First-principles data

Compound, Space group, System, Functional, Remark, Formation energy [eV]
Ga7AlSe5S3, P3m1, "neutral S antisite on the Se site (site 5 of 5), 48-atom supercell, elemental reference states", r2SCAN+rVV10, doubtful: it includes the strain energy of another functional's geometry, -0.32